Calculated properties

HSE06 predicts that BaSrCa4P4 (C2/m) (remark: doubtful: it includes the strain energy of another functional's geometry) has a ΔH_mix relative to BaCa2P2 (P-3m1) and SrCa2P2 (P-3m1) of 5.595 meV/atom.